Computed values

Ge(111) surface covered with adsorbed chlorine, reaction GeCl2(g) + Cl* → GeCl3* (insertion in a surface bond) at a surface Ge atom, surface cell area 1.25 nm²
functional: r2SCAN+rVV10
d(Ge–Ge) at the TS (bond formed): 2.75 Å
TS distance between the Ge and Cl atoms that become bonded: 2.37 Å
transition-state interatomic distance of the Ge–Cl bond broken in the reaction: 2.55 Å
lower bound on ν_imag at the transition state: 118 cm-1